DFT results

compound, space group, method, remark, result
YSb2O4Cl, P4/mmm, SevenNet-l3i5 (machine-learned potential), -, formation energy per atom -2.0 eV per atom
C₆H₄BrNO, P2₁/c, HSE06+D3, -, shortest N–X distance (X in the first shell) 1.308 Å; largest N–ligand distance in the first coordination shell 1.341 Å
Ag₈Ga, I4/mmm, r2SCAN+SOC, doubtful, electronic DOS in a window of about ±0.2 eV centered on the Fermi energy 0.285 states/eV per atom
Pb₃SnSe₃Te, Amm2, DFT-PBEsol, -, volume per atom 29 Å³/atom